Calculated properties

1. ZrTi3NbN5 (space group I4mm), +2.4% biaxial strain in the (001) plane: DFT-PBEsol volume 11 Å³ per atom
2. MgCrO2 (space group P4/mmm): MACE-MPA-0 (machine-learned potential) (remark: not the ground state) volume 12 Å³ per atom
3. GaAlO3 (space group Cm), uniaxial [001] strain of +3%: MACE-MPA-0 (machine-learned potential) volume 10 Å³ per atom
4. PtPdNi2Ge4 (space group Pm), biaxial ε∥ = -2%, (001) plane: DFT-PBEsol volume 14 Å³ per atom